Compound & Space group & System & Functional & Result \\
\hline
Au3V2 & I4/mmm & - & GGA-PBEsol & density of states within about 0.2 eV of the Fermi energy 1.013 states/eV per atom \\
GaZn3Au4Ba2 & P-4m2 & +3% biaxial strain in the (001) plane & MACE-MPA-0 (machine-learned potential) & strain-induced change in total energy 6.145 meV per atom; average in-plane stress (σ_xx + σ_yy)/2 (tensile > 0) 1.433 GPa \\